With rev-vdW-DF2, we obtain for an ordered monolayer of the phosphonic acid C18H39O3P (R-PO(OH)2 → RPO3* + H2, R = octadecyl) on bare Ag(111) (3.97 molecules per nm², 2 per cell) a number of gauche dihedrals in the tail chains of 0 per cell, an average number of bonds between adsorbate and surface, Nb of 6 per molecule and a bond length ⟨r(O_mol–Ag_surf)⟩ of 2.36 Å.

Calculations on an ordered monolayer of the carboxylic acid C11H5F17O2 (R-COOH → RCOO* + ½ H2, R = 1H,1H,2H,2H-perfluorodecyl) on bare Ni(111) (3.21 molecules per nm², 1 per cell) with rev-vdW-DF2 yield a number of gauche dihedrals in the tail chains of 0 per cell, an average number of bonds between adsorbate and surface, Nb of 2 per molecule and a bond length ⟨r(O_mol–Ni_surf)⟩ of 1.94 Å.

Calculations on an ordered monolayer of the phosphonic acid C18H39O3P (R-PO(OH)2 → RPO3* + H2, R = octadecyl) on unmodified ruthenium (0001) (4.54 molecules per nm², 2 per cell) with rev-vdW-DF2 yield a number of gauche dihedrals in the tail chains of 0 per cell, an average number of bonds between adsorbate and surface, Nb of 3 per molecule and a bond length ⟨r(O_mol–Ru_surf)⟩ of 2.04 Å.

Calculations on an ordered monolayer of the alcohol C18H38O (R-OH → RO* + H*, R = octadecyl, H* on a surface anion) on clean rutile SnO₂ (110) surface (2.33 molecules per nm², 1 per cell) with rev-vdW-DF2 (remark: sensitive to the slab's thickness) yield a number of gauche dihedrals in the tail chains of 0 per cell, an average number of bonds between adsorbate and surface, Nb of 1 per molecule and an O(molecule)–Sn(surface) bond length of 2.05 Å.

With rev-vdW-DF2, we obtain for an ordered monolayer of the silanetriol C10H7F17O3Si (O-H* + R-Si(OH)3 → O-Si(OH)2R* + H2O, R = 1H,1H,2H,2H-perfluorodecyl) on hydroxylated wurtzite ZnO(0001), with 5.6 bridging OH per nm² (2.77 molecules per nm², 1 per cell) (remark: the polar slab has an unscreened field; the silanes aren't cross-linked; protons moved, so the layer isn't quite the equation's product; includes a rearrangement of the surface) a number of gauche dihedrals in the tail chains of 0 per cell, an average number of bonds between adsorbate and surface, Nb of 3 per molecule, a Si(molecule)–O(surface) bond length of 1.64 Å and a bond length ⟨r(O_mol–Zn_surf)⟩ of 2.01 Å.

With rev-vdW-DF2, we obtain for an ordered monolayer of the thiol C11H24OS (R-SH → RS* + ½ H2, R = 11-hydroxyundecyl) on unmodified aluminum (111) (4.15 molecules per nm², 2 per cell) a number of gauche dihedrals in the tail chains of 0 per cell, an average number of bonds between adsorbate and surface, Nb of 2 per molecule and a bond length ⟨r(S_mol–Al_surf)⟩ of 2.46 Å.